First-principles data

When an O atom (bonded to 1 In and 3 Zn; 3.60 Å from the defect) at an O vacancy (charge +2; the missing O was bonded to 2 In and 2 Zn; nearest metals Zn at 2.3 Å, Zn at 3.1 Å, In at 3.1 Å and In at 3.2 Å) in low-density amorphous InGaZnO4 (5.24 g/cm³) is calculated with HSE06 on r2SCAN geometries (remark: such values missed their lab check; a learned potential made the glass), the ¹⁷O NMR quadrupolar coupling parameter C_Q is -4.95 MHz.

When solid Bi(C7H14NS2)3 (C7H14NS2 has SMILES CCCCN(CC)C(=S)[S-]) (P-1 molecular crystal with 2 formula units in the primitive unit cell) is calculated with rev-vdW-DF2, the volumetric mass density is 1.688 g/cc.

When the elementary step Al(N(CH3)2)3* + TiF4* → Al(N(CH3)2)3F* + TiF3* on γ-TiAl(110) with Al termination is calculated with harmonic transition-state theory on rev-vdW-DF2 (remark: this method missed its lab check on barriers), the log₁₀(k_1/s⁻¹), forward step, per site with θ = 1 for each adsorbed reactant, T = 200 °C is 0.4, the log₁₀(k_1/s⁻¹), forward step, per site with θ = 1 for each adsorbed reactant, T = 300 °C is 2.7, the log₁₀(k_1/s⁻¹), forward step, per site with θ = 1 for each adsorbed reactant, T = 400 °C is 4.3 and the log10 of the backward rate constant in site⁻¹ s⁻¹ at 300 °C and unit coverages is 9.1.

We ran r²SCAN on RuAl (Pm-3m, No. 221) (constant hydrostatic P = −2 GPa, tension ∥ [100], other σ_ij relaxed, σ and ε referenced to the state under P alone) and found that its interatomic distance for the most elongated Ru–Ru neighbor pair under 0% tensile strain is 2.990 Å, its interatomic distance for the most elongated Ru–Ru neighbor pair under 1% tensile strain is 3.020 Å, its interatomic distance for the most elongated Ru–Ru neighbor pair under 2.5% tensile strain is 3.065 Å, its interatomic distance for the most elongated Ru–Ru neighbor pair under 5% tensile strain is 3.140 Å, its interatomic distance for the most elongated Ru–Ru neighbor pair under 7.5% tensile strain is 3.214 Å and its interatomic distance for the most elongated Ru–Ru neighbor pair under 10% tensile strain is 3.289 Å.

We ran r2SCAN+rVV10 with its own Born charges and ε∞ on Ti-site-substituted SrTiO3 in the perovskite structure (1 Hf per 4 f.u.) (stress-free, space group P1, pseudocubic axes a ≤ b ≤ c, single domain at 0 K and fixed strain) (remark: this method missed its lab check; a very soft mode makes the permittivity uncertain along one axis; functionals disagree over twofold along one direction; the cell is polar, so this may be a frozen ferroelectric's response; its symmetry isn't settled; omits the quantum motion that keeps real SrTiO3 non-polar) and found that its static relative permittivity along the a axis is 272, its b-axis static dielectric constant is 283 and its static dielectric constant along c is 45.2.

We ran rev-vdW-DF2 on cyclo[CCHCH2CHCHCHCHCH] adsorbed on Al-terminated θ-CuAl2(001) and found that its Bader charge on the adsorbate (net) is -2.60 e, its ΔΦ upon adsorption (1 adsorbate per 1.46 nm²) is 0.04 eV and its highest harmonic vibrational frequency of the adsorbate is 3031 cm^-1.

We ran PBEsol on rescaled r2SCAN geometries on a suspended 1.27 nm diameter [110]-oriented nanowire of Mo (Im-3m, No. 229) (36 atoms per unit cell) (remark: not checked against measurements) and found that its per-atom excess energy E_exc vs. bulk (0 K) is 1.034 eV atom⁻¹ and its excess energy per unit nominal surface area at 0 K is 3.41 J/m^2.

When CH3C(CH)OH adsorbed on the Rh(111) surface is calculated with rev-vdW-DF2 (remark: this method missed its lab check), the formation energy relative to CH4(g), H2O(g) and H2(g) is 2.34 eV.

We ran rev-vdW-DF2//r2SCAN+rVV10 on the reaction SiH3CH3(g) → SiH2CH3* + H* (dissociative adsorption) at facing atoms of two dimer rows (bare Si and bare Si) on clean Si(001)-2×1 (2.36 nm² cell) (remark: not checked against measurements) and found that its E_ads before reaction (negative = bound) is -0.55 eV.

When the reaction O(surface) + 1/2 S2(g) → S(surface) + 1/2 O2(g) on initially bare monoclinic ZrO2(-111), after replacing 5.3 O per nm² by S (1.33 nm² cell) is calculated with HSE06//r2SCAN+rVV10 (remark: not checked against measurements), the mean ΔE_rxn from zero up to this coverage is 1.74 eV.

We ran transition-state theory on rev-vdW-DF2//r2SCAN+rVV10 on MoO2Cl2 adsorbed on a full inhibitor layer of butylphosphonic acid (bound by BuPO3H2 → PC4H10O3* + ½ H2; 5.4 per nm²), less one molecule per cell, on clean W(110) (supercell area 1.48 nm², p_gas = 10 Pa) (remark: not checked against measurements; it binds more strongly between the inhibitors; the adsorbed precursor is ionized, so this holds only at about one per cell; the reference layer relaxed to a lower form; with estimated vibrations) and found that its log10 of the equilibrium fractional coverage of the molecular (non-dissociated) precursor state at 400 °C, ignoring its reactions is -4.7.

When the gas-phase reaction InMe3(CO) → InMe3 + CO is calculated with ωB97M(2)//PBE0-D3(BJ) (remark: this method missed its lab check), the bond dissociation enthalpy at 298 K is 16.9 kJ/mol.